TaAuRb<sub>2</sub>Te<sub>4</sub> (Fddd)
functional: r2SCAN+rVV10
average QTAIM charge of Rb: 0.82 e
average QTAIM charge of Au: -0.43 e
average QTAIM charge of Ta: 1.43 e
average QTAIM charge of Te: -0.66 e

RuCrSrP<sub>2</sub> (I-4m2)
functional: r²SCAN
Sr 4d PDOS at E<sub>F</sub> (states/eV/Sr atom): 0.19
Cr 3d PDOS at E<sub>F</sub> (states/eV/Cr atom): 0.37
Ru 4d PDOS at E<sub>F</sub> (states/eV/Ru atom): 0.52
P 3p PDOS at E<sub>F</sub> (states/eV/P atom): 0.18

In<sub>3</sub>Zr<sub>5</sub>Sc (P6<sub>3</sub>/mcm)
functional: r²SCAN
product of resistivity and electron mean free path along the least favourable axis: 39.5 ×10⁻¹⁶ Ω m²
degree of transport spin polarisation: -5 %

Y6PdAs2Se3 (C2/m)
functional: r²SCAN
elastic constant C<sub>46</sub>: -9.1 GPa